Computed values

When Hf3NbZn12 [P4/mmm, tetragonal] is calculated with r2SCAN, the average partial charge on hafnium by Bader partitioning is 1.37 e, the average partial charge on niobium by Bader partitioning is 0.81 e and the average partial charge on zinc by Bader partitioning is -0.41 e.
We ran r2SCAN+rVV10 on Fr2Hg3Te2 [C2/m, monoclinic] and found that its average partial charge on francium by Bader partitioning is 0.77 e, its average partial charge on mercury by Bader partitioning is -0.04 e and its average partial charge on tellurium by Bader partitioning is -0.70 e.